r²SCAN gives Ti₃NiSi₃ (C2/m, #12) a net moment of 0.00 μB per atom.

r²SCAN predicts that BaTiN₂ (P4/nmm, #129) has a net moment of 0.00 μB per atom.

r²SCAN predicts that Ni₄GeP (Pnma, #62) has a net moment of 0.00 μB per atom.

r²SCAN predicts that MgAg₁₂Zn₆ (R3̄, #148) has a net moment of 0.00 μB per atom.

r2SCAN+U gives Sr₄Ti₅Si₄O₂₂ (C2/m, #12) a net moment of 0.00 μB per atom.

r²SCAN gives Ba₁₈Sr₃₅ZnO₅₄ (P1, #1) a net moment of 0.00 μB per atom.

r2SCAN+rVV10 predicts that Ag₂RuBr₆ (R3̄, #148) has a net moment of 0.22 μB per atom.

r²SCAN gives Ba3Ho4O9 (R32) (remark: 4f moments left out) a net moment of 0.00 μB per atom.

r2SCAN+rVV10 gives KMgBi (P4/nmm, #129) a net moment of 0.00 μB per atom.

r²SCAN predicts that AgMnF4 (P21/c) (remark: the magnetic order is undecided) has a net moment of 0.67 μB per atom.

r²SCAN gives HoGaGe (P6₃/mmc, #194) (remark: 4f moments left out) a net moment of 0.00 μB per atom.

optB86b-vdW gives CaPb₂O₂Br₂ (Pnma, #62) a net moment of 0.00 μB per atom.

r²SCAN predicts that PdPt₂Bi₂ (R3̄m, #166) has a net moment of 0.00 μB per atom.

r²SCAN gives TiFeNi₆ (P4/mmm, #123) a net moment of 0.66 μB per atom.

r²SCAN gives Pd₁₅VSe₃₂ (P1̄, #2) a net moment of 0.00 μB per atom.

r2SCAN0 gives Ba₃AlO₅ (P4/mbm, #127) a net moment of 0.11 μB per atom.

r²SCAN predicts that Ba₂PN₃ (Cmce, #64) has a net moment of 0.00 μB per atom.

r2SCAN+rVV10 predicts that PNF2 (Cmc21) has a net moment of 0.00 μB per atom.

r2SCAN+rVV10 gives langasite-type La₃Ga₅SnO₁₄ a net moment of 0.00 μB per atom.

r2SCANh gives NaBa₈Zn₇As₈F₈ (I4̄m2, #119) a net moment of 0.00 μB per atom.

r2SCAN+rVV10 gives In2AsSe (P4/mmm) a net moment of 0.00 μB per atom.

HSE gives orthorhombic CaHfO3 (Pnma) a net moment of 0.00 μB per atom.

r2SCAN+rVV10 predicts that K₂C₂ (I4₁/acd, #142) has a net moment of 0.00 μB per atom.

r2SCAN+U gives MoO₂ (Pnma, #62) a net moment of 0.67 μB per atom.